Simulation summary

crystal & symmetry & case & functional & remark & result \\
\hline
excess Ru atom in non-crystalline HfO2 & - & charge state -1, EF at midgap, averaged over the lowest-energy site of each cell & r2SCAN+rVV10 on r2SCAN geometries & not checked against measurements; a learned potential made the glass; the glass settled further in some cells & solution energy (against bulk Ru) 4.31 eV; solution energy (against a free Ru atom) -2.36 eV \\
amorphous SiO2 with 4.1 OH per nm² & - & reaction [C5H9O2]* + Mo(CO)6 → [C5H9O2]Mo(CO)5* + CO at a full inhibitor layer of pivalic acid (bound by tBuCOOH + OH* → C5H9O2* + H2O; 2.8 per nm²), 1.45 nm² cell, gas at 10 Pa & transition-state theory on rev-vdW-DF2//r2SCAN+rVV10 & not checked against measurements; one patch of a glass that a learned potential made; the slab has a lower form; with estimated vibrations & Arrhenius activation energy of the reaction from the adsorbed state (250 °C) 1.46 eV; log10 of the rate constant of the reaction from the adsorbed state in s⁻¹ (250 °C) -1.4; log10 of the reverse rate constant in s⁻¹ (250 °C) 9.2; log10 of the reaction probability per collision (250 °C) -14.3 \\
second transition state in the aqueous cleavage of the Si-O bond of Si(OSi(OH)3)(OH)2-OSi(OH)3 (a cluster model of SiO2) by H3PO4 & - & 3 further explicit waters, etchant at 1 mol/L, associative path; at this point: Si-O breaks and H transfer & ωB97M-V/SMD//B3LYP-D4 & - & Si-O Wiberg bond order (bond to the leaving group) 0.43; intrinsic atomic orbital charge on the central Si 1.88 e; intrinsic atomic orbital charge on the leaving O -0.94 e \\
zirconium silicate & No. 141 & oxygen-site fluorine (F_O), charge +1, atom: Si with 3 O at 1.59 Å and 1 F at 1.68 Å, 1.7 Å from the defect & r2SCAN ΔSCF & such values missed their lab check; the frozen core may make Si's shifts 10 to 20% too large & core-level Si 2p binding-energy shift (relative to the perfect crystal) 1.25 eV; initial-state part of the Si 2p shift (relative to the perfect crystal) 1.12 eV; final-state (screening) part of the Si 2p shift (relative to the perfect crystal) 0.13 eV \\